Simulation summary

Compound & Space group & System & Functional & Average volume per atom [Å³/atom] \\
\hline
PbGeSeO6 & P312 & uniaxial strain ∥ [0001]: -0.75% & N12 & 13 \\